Calculated properties

Task: estimate the optB88-vdW//rev-vdW-DF2 result for CH₄ adsorbed on (110)-oriented, Al/Ir-terminated IrAl after prior adsorption of 7.8 CH₃ per nm² (lateral cell area: 1.02 nm²) (remark: the same calculation in rev-vdW-DF2 missed its lab check on clean surfaces).
Answer: adsorption energy, with more negative values meaning stronger binding -0.16 eV and change in E_ads with respect to the pristine surface (positive = less strongly bound) -0.01 eV

Q: What does r2SCAN-D4//ωB97X-D3(BJ) give for the pre-reactive complex for gas-phase ligand exchange between BH(CH₃)₂ and AlH₃ to form BH₂CH₃ and AlH₂(CH₃) (total electron spin 0) (remark: not checked against measurements)?
A: The enthalpy change from the free reactants at 298 K is -129.3 kJ mol⁻¹.